Calculations on an isolated slab with 6 metal-atom layers built from bulk ferroelectric Pca21 HfO₂ in the (001) orientation (polar axis c, 1×2 cell, with 2 × (OH⁻ added on the positive face and H⁺ added on the negative face), doped with 1 Be for Hf and 1 O vacancy per 52 Å² cell, dopants in the outermost cation layer at the polarization's positive face) with one-shot HSE06 on r²SCAN+rVV10 orbitals and geometries (remark: the same calculation in r2SCAN+rVV10 missed its lab check; includes a lasting rearrangement of the host; includes a rearrangement of a face with the dopants in the middle) yield a segregation energy from the film's middle (negative if favorable) of -0.253 eV per Be.